Calculated properties

[HSE06] HfTiS6, sheet: calculated electronic band gap = 1.50 eV